Simulation summary

Y3Te4 (space group C2/m) was studied in r2SCAN+rVV10, where its L* value equals 60, its CIE a* equals -5, its CIELAB b* (+ yellow, − blue) equals -6 and its CIE 1976 a,b chroma equals 8.

Within r2SCAN shifted to the HSE06 gap, Ti<sub>2</sub>FePtSb<sub>2</sub> (space group I-42d) is found to have a theoretical absorption onset energy minus bandgap of 0.40 eV, a direct-transition absorption onset at α = 10 × 10⁴ cm⁻¹ of 2.12 eV, a direct optical absorption coefficient α at λ = 589 nm of 7.9 per μm and a photovoltaic efficiency limit of a 0.5 μm film from direct optical transitions of 19.1 %.